First-principles data

| crystal | space group | case | functional | remark | result |
|---|---|---|---|---|---|
| CdZnSSe | P3m1 | (11-20) surface, 6.1 Å film | DFT-PBE | - | ionization potential 5.93 eV |
| Mo2CoS4 (1 0 0) | C2/m | 11.3-Å-thick slab | DFT-r2SCAN | - | work function 3.91 eV |
| ordered Sn0.25Ge0.75 (10-10) | P-3m1 | 3.6 Å thick hydrogen-passivated film | DFT-r2SCAN | - | surface energy relative to the bulk and H2 molecules 0.284 J/m² |
| TiNbGeSi3 | C222 | - | DFT-PBEsol | - | density of states within about 0.4 eV of the Fermi level 0.291 states/eV per atom |
| WMoSe4 | C2/m | sheet, 2 layers | PBE+D3(BJ) | - | cleavage energy 0.58 J/m² |
| ordered W0.5Mo0.5S0.5Te1.5 | Cm | free-standing 2D crystal, 3L | PBE+D3(BJ) | doubtful | electron affinity 4.63 eV |
| wurtzite AlP | P63mc | (10-10) surface, 10.0 Å film | DFT (LDA) | - | ionization potential 5.84 eV |
| Li2Mg3As2S | P4/mmm | neutral Mg vacancy (VMg) (6-fold site), 32-atom simulation cell | RPBE | - | density of states within about 0.4 eV of the Fermi level 0.317 states/eV per atom |
| ordered In0.4Ga0.2Al0.4As (11-20) | R3m | 8.3-Å-thick slab | MACE-MPA-0 (machine-learned potential) | - | surface energy 0.50 J/m² |
| ordered In0.5Ga0.5S0.5Te0.5 (1 0 0) | Pmn21 | 8.2-Å-thick slab | DFT (LDA) | - | computed smallest direct gap 0.673 eV |
| diaspore (HAlO2) | Pnma | (1 1 0) surface plane, 4.1-Å-thick slab | DFT-PBEsol | - | computed smallest direct gap 3.934 eV |
| Ba2Li2CS (11-20) | P-6m2 | 6.2-Å-thick slab | DFT-r2SCAN | - | surface energy 0.54 J/m² |
| 3R-molybdenum diselenide | - | free-standing 2D crystal, 1 layer thick | MACE-MPA-0 (machine-learned potential) | doubtful: it includes the strain energy of another functional's geometry | energy of formation -0.69 eV per atom |
| KMgSb | P4/nmm | - | DFT-PBEsol | - | highest zone-centre vibration of the computed cell 268.6 cm⁻¹ |
| ordered InTe0.5Se0.5 | R3m | - | rev-vdW-DF2 | - | volume 33.6 Å³ per atom |
| NbWS3Se | Cm | free-standing 2D crystal, 2L | PBE+D3(BJ) | - | mean distance to the nearest neighbour 2.439 Å; height between the outermost atoms 9.298 Å; mean spacing of the layers 6.006 Å |